First-principles data

r2SCAN+rVV10 gives gamma-MgH2 (Pbcn) a shear modulus of 37 GPa and a Young's modulus of 89 GPa. r²SCAN gives Hf₅Ge₃N (P6₃/mcm, No. 193) a shear modulus of 105 GPa and a Young's modulus of 261 GPa. r2SCAN+U gives ferroelectric sodium nitrite (NSP calculation) a shear modulus of 13 GPa and a Young's modulus of 34.1 GPa. r²SCAN gives FeNi₈ (I4/mmm, No. 139) a shear modulus of 108 GPa and a Young's modulus of 279 GPa. r²SCAN predicts that CaMg₃(CO₃)₄ (R32, No. 155) has a shear modulus of 47 GPa and a Young's modulus of 124 GPa. r2SCAN+rVV10 gives La₂SnAs (Cmcm, No. 63) a shear modulus of 35 GPa and a Young's modulus of 89 GPa. r2SCAN+rVV10 predicts that LiSrSb (Pnma, No. 62) has a shear modulus of 29 GPa and a Young's modulus of 70 GPa. r²SCAN gives Fe₅Ga₂Si (I4/mmm, No. 139) a shear modulus of 73 GPa and a Young's modulus of 190 GPa. r²SCAN gives L12 ZrAl3 (Pm-3m) a shear modulus of 73 GPa and a Young's modulus of 180 GPa. In the lab, ZrAl3 (tetragonal, I4/mmm) shows a Young's modulus of 196 GPa. r²SCAN predicts that CsK(ClO₄)₂ (R3̄m, No. 166) has a shear modulus of 6 GPa and a Young's modulus of 17 GPa. r2SCAN+U gives Cu₂ScO₄ (C2/c, No. 15) a shear modulus of 79 GPa and a Young's modulus of 207 GPa. r2SCAN+rVV10 gives defect chalcopyrite HgAl₂S₄ a shear modulus of 23 GPa and a Young's modulus of 60 GPa. r2SCAN+rVV10 gives KNd(SO₄)₂ (P1̄, No. 2) a shear modulus of 30 GPa and a Young's modulus of 77 GPa. r²SCAN gives Zn₄O₃S (I4̄2m, No. 121) a shear modulus of 40 GPa and a Young's modulus of 108 GPa. r²SCAN gives Mn₃O₅(OH) (Pnma, No. 62) a shear modulus of 55 GPa and a Young's modulus of 146 GPa. r2SCAN+rVV10 predicts that Cd₂Sn₂Sb₃P (C2, No. 5) has a shear modulus of 22 GPa and a Young's modulus of 58 GPa. r2SCAN+rVV10 gives YRh (Cmcm, No. 63) a shear modulus of 32 GPa and a Young's modulus of 86 GPa. r2SCAN+U gives NiV2O4(SeO3)2 (P-1) a shear modulus of 50 GPa and a Young's modulus of 122 GPa. r2SCAN+rVV10 predicts that Bi₂CdO₂Se₂ (P4₂/nmc, No. 137) has a shear modulus of 29 GPa and a Young's modulus of 77 GPa. r2SCAN+rVV10 gives Cd₄BeTe₅ (I4̄, No. 82) a shear modulus of 17 GPa and a Young's modulus of 46 GPa. r²SCAN gives Sc₄Mg₃Zn (P4/mmm, No. 123) a shear modulus of 32 GPa and a Young's modulus of 80 GPa. r²SCAN predicts that SrLaMgRuO₆ (Pc, No. 7) has a shear modulus of 79 GPa and a Young's modulus of 201 GPa. r²SCAN predicts that Ge2MoO5 (P21/c) has a shear modulus of 8 GPa and a Young's modulus of 20 GPa. r²SCAN gives Ti₅Sn₂ (C2/m, No. 12) a shear modulus of 59 GPa and a Young's modulus of 151 GPa.